## tetragonal Zr2Ir in I4/mcm, shear strain of +4.5% between the [100] and [001] directions
PBEsol results
remark: without LO-TO splitting
ω_max(Γ): 208 cm^-1

## monoclinic CrWPt2 in C2/m
HSE06 results
DOS near EF (about ±0.4 eV): 0.484 states/eV per atom
spin polarization near EF: 14.29 %
highest spin moment of any atom: 3.562 μB

## cubic Ba2AlTaO6 in Fm-3m
r2SCAN results
calculated band gap: 4.08 eV

## FeIr5 in Cmmm
HSE06 results
enthalpy of formation: -0.10 eV/atom

## orthorhombic Sc2SSe2 in Immm
HSE06 results
calculated band gap: 1.25 eV

## tetragonal SrMgZnAl2 in I-4m2, cell parameters taken from SrMgZnGa2
r2SCAN results
calculated band gap: 0.00 eV

## orthorhombic TiRhPdAg in Pmmm, cell parameters taken from ZrRhPdAg
optPBE-vdW results
DOS near EF (about ±0.2 eV): 0.482 states/eV per atom
average Fermi velocity: 2.504 10⁵ m/s

## rhombohedral SnCd3SSe3 in R3m
LDA results
remark: doubtful: it includes the strain energy of another functional's geometry
enthalpy of formation: -0.49 eV/atom

## Al3B2P3As2 in R3m, +1.5% biaxial strain in the (0001) plane, other dimensions held
HSE06 results
⟨dNN⟩: 2.196 angstrom
minimum distance from As to its nearest neighbors: 2.082 angstrom
longest As bond length in the first coordination shell: 2.480 angstrom

## trigonal MgCd2S2Te in P3m1, +3% isotropic strain within the (0001) plane
HSE06 results
lattice constant a: 4.393 angstrom
c: 10.31 angstrom
density: 4.246 g cm⁻³
⟨dNN⟩: 2.601 angstrom
minimum distance from Te to its nearest neighbors: 2.776 angstrom
longest Te bond length in the first coordination shell: 2.800 angstrom

## CsCl-type KH, +2.4% biaxial strain parallel to (001), zero out-of-plane strain
LDA results
wavenumber of the lowest-lying optical phonon at the Brillouin zone centre (negative if imaginary): 435.2 cm^-1
average high-frequency dielectric constant: 3.364
long-wavelength refractive index n∞ averaged over polarisation directions: 1.834
birefringence (ne − no): -0.009
lab value: unstrained KH (cubic, Fm-3m): refractive index = 1.453 (at 589 nm)

## trigonal In2AlN3 in P3m1, pressure: 10 GPa
r2SCAN results
wavenumber of the lowest-lying optical phonon at the Brillouin zone centre (negative if imaginary): 64.85 cm^-1
Tr(κL)/3 at 300 K: 67.97 W/mK
lattice thermal conductivity perpendicular to the c axis at 300 K: 77.01 W/mK
c-axis lattice thermal conductivity at 300 K: 49.89 W/mK
κl,avg (300 K, no isotope scattering): 68.43 W/mK

## hexagonal Ba2Zn2SiPb in P-6m2, shear strain of +1.5% between the [1-100] and [11-20] directions
PET-OMat-S (machine-learned potential) results
remark: without LO-TO splitting
ω_max(Γ): 207 cm^-1

## Ni8Ga in I4/mmm
r2SCAN results
⟨dNN⟩: 2.454 angstrom
lattice constant a: 7.423 angstrom
c: 3.513 angstrom
⟨d⟩ from the Ni site to its 12 NNs: 2.476 angstrom

## rhombohedral Ti5Si in R32
LDA results
DOS near EF (about ±0.2 eV): 0.984 states/eV per atom

## monoclinic Ca4PCl5 in C2/m, cell parameters taken from Ca4PBr5
r2SCAN results
static εr: 9.0

## trigonal ordered GaP0.5As0.5 in P3m1, shear strain of +3.38% between the [11-20] and [1-100] directions
PBEsol results
remark: without LO-TO splitting
ω_max(Γ): 372 cm^-1

## Mo3Co2Ni in P-6m2
SevenNet-0 (machine-learned potential) results
bulk modulus B0: 257 GPa

## ZnSb2Te in R3m
PET-OMAD-S+D3(BJ) (machine-learned potential) results
wavenumber of the lowest-lying optical phonon at the Brillouin zone centre (negative if imaginary): 48.06 cm^-1

## cubic RhNiCu2 in Fm-3m, cell parameters taken from RhNiZn2
r2SCAN results
net magnetization: 0.35 μ_B/atom

## Ba2SiSe5 in Cm
r2SCAN results
wavenumber of the lowest-lying optical phonon at the Brillouin zone centre (negative if imaginary): 33.20 cm^-1
average high-frequency dielectric constant: 5.458
long-wavelength refractive index n∞ averaged over polarisation directions: 2.336

## tetragonal ordered In0.5Al0.5Sb in P-4m2, +1.6% isotropic strain within the (001) plane
HSE06 results
calculated smallest valence-to-conduction band gap at the same k-point: 1.028 eV
strain energy per atom: 3.820 meV/atom
mean biaxial stress (tension positive): 1.173 GPa

## ZrRuC in P-62m
r2SCAN results
lattice constant a: 6.308 angstrom
c: 3.301 angstrom
density: 8.949 g cm⁻³
⟨dNN⟩: 2.378 angstrom

## tetragonal Cu3Ga3SiSe8 in P-4
r2SCAN results
wavenumber of the lowest-lying optical phonon at the Brillouin zone centre (negative if imaginary): 59.90 cm^-1

## AgCu2AsTe4 in I-42m
r2SCAN results
remark: without LO-TO splitting
ω_max(Γ): 195 cm^-1

## rhombohedral Ti2Ge5C7 in R3m
PBEsol results
bulk modulus B0: 177 GPa

## rhombohedral CaLa2ZrO6 in R3
HSE06 results
calculated smallest valence-to-conduction band gap at the same k-point: 6.191 eV

## tetragonal GdIrSi3 in I4mm
HSE06 results
wavenumber of the lowest-lying optical phonon at the Brillouin zone centre (negative if imaginary): 102.8 cm^-1

## hexagonal Mg2ZnBN3 in P6_3/mmc
revTPSS results
calculated smallest valence-to-conduction band gap at the same k-point: 0.865 eV

## monoclinic LuNbO4 in P2_1/c
r2SCAN+D3(BJ)-ATM results
remark: without LO-TO splitting
ω_max(Γ): 825 cm^-1

## Be2SnGeP4 in I-4
PBEsol results
enthalpy of formation: -0.25 eV/atom

## tetragonal V2SiO5 in I4_1/amd, -4.5% [001] uniaxial strain
PBEsol results
wavenumber of the lowest-lying optical phonon at the Brillouin zone centre (negative if imaginary): 97.20 cm^-1